Simulation summary

According to DFT-PBEsol, Si$_5$GeN$_8$ (Pm) (biaxially strained by -1.6% in the (100) plane) has a longest distance from Ge to its first shell of neighbours of 1.830 Å and a strain normal to the (100) plane of 1.215 %.
At the DFT-PBEsol level, zinc-blende tin carbide shows a bulk modulus of 134 GPa.
At the DFT-PBE level, GaBO$_2$Se (Ima2) (remark: doubtful: it includes the strain energy of another functional's geometry) shows an energy of formation of -1.4 eV per atom.
At the DFT-PBE level, the Co-Ni-Al compound CoNi$_5$Al$_6$ (P2/m) (biaxially strained by -1.6% in the (001) plane) shows a volume of 12 Å³ per atom.
At the PBE+U level, TlPbCr2F9 (C2/c) shows an energy of formation of -2.8 eV per atom.
At the DFT (LDA) level, Hg$_4$MgSeTe$_4$ (I$\bar{4}$) (uniaxially strained by -0.75% along [110]) shows an energy relative to the unstrained cell of 0.155 meV/atom and a uniaxial stress, positive in tension of -0.208 GPa.
At the CHGNet 0.3.0 (machine-learned potential) level, HfZrTi$_2$O$_8$ (hafnium zirconium titanium oxide) (C222) (biaxially strained by -1% in the (100) plane) shows an energy relative to the unstrained cell of 1.207 meV/atom and a mean in-plane stress, positive in tension of -1.448 GPa.
As measured, Sc (α, hcp, P63/mmc) has a bulk modulus of 56.7 GPa (300 K). At the DFT-r2SCAN level, Sc (Fm-3m) shows a bulk modulus of 51 GPa.
According to DFT-PBEsol, delafossite copper aluminum oxide (R$\bar{3}$m) has a calculated band gap of 2.1 eV.
At the DFT-PBEsol level, KCuVN$_2$ (potassium copper vanadium nitride) (P$\bar{4}$m2) (uniaxially strained by +1% along [110]) shows a mean transverse strain of -0.120 %.
At the PBE+D3(BJ) level, VSnS$_3$Se (P3m1) (shear strain of +3.6% between the [11$\bar{2}$0] and [1$\bar{1}$00] directions) shows a mean distance to the nearest neighbour of 2.473 Å, a shortest distance from Se to its first shell of neighbours of 2.527 Å and a longest distance from Se to its first shell of neighbours of 2.572 Å.
According to PET-OMat-S (machine-learned potential), the Fe-Co-Pd compound FeCo$_2$Pd (P4mm) (biaxially strained by +2.4% in the (110) plane) has an energy relative to the unstrained cell of 8.095 meV/atom and a mean in-plane stress, positive in tension of 4.161 GPa.
At the rVV10 level, TaO$_2$ (tantalum dioxide) (Pa$\bar{3}$) (in the RuO$_2$ lattice) shows a density of states within about 0.4 eV of the Fermi level of 0.647 states/eV per atom.
According to r2SCAN+rVV10, Zr$_4$C$_3$N (Pm$\bar{3}$m) (in the Ti$_4$C$_3$N lattice) has a calculated band gap of 0.0 eV.
At the rVV10 level, TlGaSSe (P$\bar{6}$m2) (uniaxially strained by +2% along [11$\bar{2}$0]) shows a lattice constant c of 16.21 Å, a density of 5.836 g/cm³, a mean distance to the nearest neighbour of 2.586 Å, a shortest distance from Ga to its first shell of neighbours of 2.448 Å, a longest distance from Ga to its first shell of neighbours of 2.498 Å and a mean transverse strain of -0.564 %.
At the PBE0@PBE level, SnSi4C5 (I-4) shows a calculated band gap of 3.1 eV.
At the SCAN level, Fe2TaNbO8 (Imm2) (remark: not the ground state) shows a largest spin moment on one atom of 4.158 μB.
According to PBE+U, Rb$_2$Ni$_2$Si$_2$O$_7$ (P$\bar{3}$1m) has a lattice constant a of 5.204 Å and a lattice constant c of 6.694 Å.
At the DFT-PBEsol level, Sc2GaIn3N6 (Cm) (remark: doubtful) shows a hole mass (harmonic mean over directions) of 0.506 m_e.
According to DFT-PBE, the Ti-Ta-Co compound TiTaCo$_6$ (P4/mmm) has a density of states within about 0.2 eV of the Fermi level of 1.016 states/eV per atom.
According to DFT-r2SCAN, Ti$_4$CoAlN$_2$ (titanium cobalt aluminum nitride) (P$\bar{6}$m2) (3 GPa) has a volume of 12 Å³ per atom.
At the DFT-PBE level, Pb2InNbO6 (Amm2) shows a longest distance from O to its first shell of neighbours of 2.679 Å.
At the MACE-MPA-0 (machine-learned potential) level, H$_2$CdGeO$_4$ (Pm) (remark: without LO-TO splitting) shows a top optical phonon of 2795 cm⁻¹.
According to DFT (LDA), Ge$_2$InGaTe$_5$ (P3m1) (remark: doubtful: the k-mesh, or the interpolation on it, may be too coarse) has a density of states within about 0.2 eV of the Fermi level of 0.363 states/eV per atom.